According to r2SCAN, a Zn atom (bonded to 5 O at 1.91 to 2.27 Å) in amorphous InGaZnO4 (cooled at 3 K/ps) (defect-free, quenched sample 8) (remark: such values missed their lab check; a learned potential made the glass) has a ⁶⁷Zn C_Q of 16.7 MHz and an EFG tensor asymmetry of 0.42.

According to HISS, Ge_In defect near the interface between amorphous HfO<sub>2</sub> and the amorphous In<sub>3</sub>GaZn<sub>2</sub>O<sub>8</sub> beneath it (3.3 Å into the amorphous In3GaZn2O8 from interface 1) (remark: one site in one model; shallow levels aren't counted) has a stable charge state q for any E<sub>F</sub> in the a-In<sub>3</sub>GaZn<sub>2</sub>O<sub>8</sub> gap of 1 e.

At the RPBE level, Al in Fm-3m (in biaxial tension in (111), equal strains in the plane, free along its normal) (remark: not checked against measurements) shows an ideal biaxial tensile strength σ<sub>id</sub> (first peak in true stress) of 5.91 GPa and a biaxial engineering strain ε<sub>peak</sub> corresponding to the peak stress of 12 %.

At the PBEsol level, polar orthorhombic (Pca21) ZrO2 with Gd on 3.12% of the cation sites, Ga on 3.12% of the cation sites and compensating vacancies on 1.56% of the O sites (stress-free, one quasi-random Zr30GdGaO63 cell, uniform polarization reversal with oxygen crossing the cation planes, through Pbcm) (remark: not checked against measurements) shows a barrier height for polarization switching of 120.6 meV per formula unit, an energy of the polarization-reversed state with respect to the starting state, for a fixed dopant arrangement of 3.5 meV per formula unit and a spontaneous polarisation along c, taken as half the switched charge of 67.6 μC/cm².

According to r2SCAN + T-matrix and Boltzmann transport, interstitial Na in C in Fd-3m (charge +1, no free-carrier scattering, 1e20 defects/cm³) (remark: this method missed its lab check on dopants that give free carriers) has a relative lowering of the 300 K lattice thermal conductivity of 75 % and an excess thermal resistivity at 300 K of 1.3 m K/kW.

At the ωB97M-V//PBE0-D3(BJ) level, the gas-phase reaction Zr(NH2)3(NMe2) → Zr(NH2)2(NMe2) + NH2 (remark: not checked against measurements) shows a BDE at 298 K of 416.1 kJ/mol, a free energy change ΔG for the reaction at 298 K, 1 bar of 371 kJ/mol, a free energy change ΔG for the reaction at 500 K, 1 bar of 341 kJ/mol and a free energy change ΔG for the reaction at 700 K, 1 bar of 311 kJ/mol.

According to PBE0-D3(BJ)//ωB97X-D3(BJ), gaseous BH(NH2)2 (name: diaminoborane) has an ionisation energy (vertical) of 9.22 eV.

At the rev-vdW-DF2//r2SCAN+rVV10 level, the reaction O-H* + (O)2AlCl* → (O)3Al* + HCl (later ligand exchange; following O-H* + AlCl3 → O-AlCl2* + HCl and then O-H* + O-AlCl2* → (O)2AlCl* + HCl; the grafted Al is bonded to two O and one OH of the surface) on amorphous SiO<sub>2</sub> with 4.1×10¹⁴ OH/cm² (1.45 nm² cell) (remark: not checked against measurements; one patch of a glass that a learned potential made) shows an E<sub>rxn</sub> to fully separated products of 1.36 eV, an energy of reaction to the separated products, best of the sites examined of 1.27 eV, a ΔE<sub>r</sub> to the adsorbed product state, prior to desorption of 0.95 eV and a desorption energy of the volatile product of 0.40 eV.